Calculated properties

Crystal & Case & Theory & Remark & Total electron-impact ionization cross section at 70 eV [Å²] & Total electron-impact ionization cross section at 100 eV [Å²] & Total electron-impact ionization cross section at 200 eV [Å²] & Total electron-impact ionization cross section at 500 eV [Å²] & Total electron-impact ionization cross section at 1000 eV [Å²] \\
\hline
gaseous CoH(CO)4 & name: tetracarbonylhydridocobalt & binary-encounter-Bethe (BEB) theory on G0W0 levels//ωB97X-D3(BJ) & not checked against measurements & 15.1 & 15.8 & 14.0 & 9.14 & 5.80 \\